vdW-DF-cx predicts that Sr2SI2 (R-3m) has an effective mass of electrons of 0.70 m₀. LDA predicts that In$_3$Ga$_2$AlP$_6$ (P$\bar{4}$m2) has a mean atomic volume of 22.2 Å³/atom. HSE06 gives Li$_2$PtO$_2$ (Immm) (at the lattice parameters of Li$_2$NiO$_2$) a calculated minimum direct energy gap of 3.052 eV. PBEsol predicts that CdZnSeTe (Cc) (remark: without LO-TO splitting) has a highest optical phonon frequency at Γ of 210 cm⁻¹. SevenNet-l3i5 (machine-learned potential) predicts that BaB$_2$HfO$_6$ (R$\bar{3}$c) has a bulk modulus of 90 GPa. PET-OMAD-S (machine-learned potential) predicts that SrLi2Te2 (I4/mmm) has a ΔE$_f$ of -1.24 eV/atom. LDA gives SnPbSi (Imm2) a lowest Γ-point phonon frequency excluding acoustic modes (imaginary reported as negative) of 26.43 cm⁻¹. MS2 predicts that Sn$_2$SiGe$_4$C (Cm) (remark: doubtful: it includes the strain energy of another functional's geometry) has a mixing enthalpy with respect to Cmm2 Sn$_2$Si$_5$C and Cmm2 Sn$_2$Ge$_5$C of -13.64 meV per atom. r2SCAN gives KAgBiCl6 (C2) a ΔE$_f$ of -1.18 eV/atom. HSE12s+SOC gives B19 TiPt a density of electronic states g(E) within roughly 0.2 eV on either side of the Fermi level of 0.680 states/eV per atom and an average electron speed at the Fermi level of 4.162 10⁵ m/s. r2SCAN gives TaMo6 (R-3m) (-1% biaxial strain in the (0001) plane) a density of electronic states g(E) within roughly 0.2 eV on either side of the Fermi level of 0.464 states/eV per atom, a strain energy of 4.084 meV per atom and an average in-plane stress (σ$_{xx}$ + σ$_{yy}$)/2 (tensile > 0) of -4.091 GPa. rMS-RPBEl gives TiZrMoIr (F$\bar{4}$3m) a ΔE$_f$ of -0.54 eV/atom.